DFT results

Crystal, Symmetry, System, Theory, Average nearest-neighbor distance [Å], Film thickness (nucleus to nucleus) [Å], Minimum nearest-neighbour distance [Å]
PtPdGeSi, Pmn21, "(100) surface, 5.4 Å film", DFT-PBEsol, 2.403, 3.562, 2.357
pyrite-type magnesium fluoride, -, "(0 0 1)-oriented surface, 10.0 Å film", DFT-PBE, 1.983, 9.041, 1.905